{"formula": "CaYOs4", "sg": "P63mc, #186", "xc": "DFT-PBEsol", "theoretical density [g cm⁻³]": 14.12, "energy relative to the most stable decomposition products [meV per atom]": 58, "density of states at the Fermi level [per eV per atom]": 0.97}